When ZrTi3 (P6_3/mmc, hexagonal) is calculated with DFT-r2SCAN, the D_calc is 5.17 g/cc, the signed distance to the hull of all other phases (positive above) is 45 meV per atom, the cohesive energy Ec is 4.89 eV/atom and the DOS at EF is 1.00 per eV per atom.